When CdNa₂GeO₄ [No. 82] is calculated with GGA-PBEsol, the elastic Debye temperature is 307.6 K. We ran r²SCAN on Au3Sn4 [C2/m] and found that its elastic Debye temperature is 144.8 K. When Pb₇Pt₂Pd [No. 42] is calculated with PET-OMAD-S (machine-learned potential), the elastic Debye temperature is 110.0 K. We ran PET-OMat-S (machine-learned potential) on Mn4FeRh7Si4 [P-43m] and found that its elastic Debye temperature is 374.6 K. We ran GGA-PBEsol on In₂MgS₂Te₂ [No. 5] and found that its elastic Debye temperature is 187.2 K. When Zr₃Pb₂O₈ [No. 12] is calculated with r²SCAN, the elastic Debye temperature is 301.6 K. We ran GGA-PBEsol on K2SCl6 [C2/m] and found that its elastic Debye temperature is 218.2 K. We ran r²SCAN on ZnPd₂La₂ [No. 12] and found that its elastic Debye temperature is 187.9 K. We ran PET-MAD-S 1.6 (machine-learned potential) on Rb2BaCd2Se3S [Cm] and found that its elastic Debye temperature is 155.8 K. When Y₂La₄C₃Se₃ [No. 12] is calculated with PET-OMat-S (machine-learned potential), the elastic Debye temperature is 323.8 K. When TiNiCo2Al10 [I4/mmm] is calculated with MACE-MPA-0 (machine-learned potential), the elastic Debye temperature is 507.7 K. We ran GGA-PBEsol on LaPtGeSi [P21/m] (remark: doubtful: it relaxed to a cell whose proportions differ from the given one's by over 8%) and found that its elastic Debye temperature is 308.1 K.